First-principles data

amorphous SiO2 with 4.1 OH per nm², surface O atom (bonded to Si, and to Al of the adsorbate; level with the adsorbate-free surface's top heavy atom; one of 2 alike) beside the adsorbed product of the step O-H* + O-AlEt2* → (O)2AlEt* + C2H6 (earlier: AlEt3 monomer binds at O-H and loses Et as C2H6), coverage 0.69 per nm²
functional: r²SCAN ΔSCF on r²SCAN+rVV10 geometries
remark: its lab check passed, but had no case like this; one small patch, and a learned potential made the glass; the surface is metastable, as it has a lower form; the product may have lower forms
EB(O 1s) (adsorbate-free surface E_vac = 0, calibrated to one experimental line): 537.64 eV
O 1s binding energy shift relative to the substrate peak: -0.56 eV
initial-state contribution to the substrate-referenced oxygen 1s binding-energy shift: -0.65 eV
final-state (screening) contribution to the O 1s binding energy shift from the substrate line: 0.09 eV